Calculated properties

vdW-DF-cx gives sulfur-site bismuth (next to 6 Pb) in SnPb<sub>2</sub>S<sub>2</sub>Te (space group P3m1) (substituted fraction x = 1/8) (remark: doubtful: it includes the strain energy of another functional's geometry) a substitution energy of 2.3 eV. r²SCAN predicts that the (100) surface of TaWN2 (space group Imm2) (5.8 Å film) has a near-Fermi-level density of states (DOS, window half-width ≈ 0.2 eV) of 0.578 states/eV per atom. PBE+D4 predicts that Cd<sub>4</sub>Se<sub>3</sub>S (space group P-43m) has a cell volume per atom of 28 A^3/atom. PBE predicts that MnCo (space group R-3m) (remark: doubtful) has a near-Fermi-level density of states (DOS, window half-width ≈ 0.2 eV) of 1.685 states/eV per atom and an average v<sub>F</sub> of 3.180 10⁵ m/s.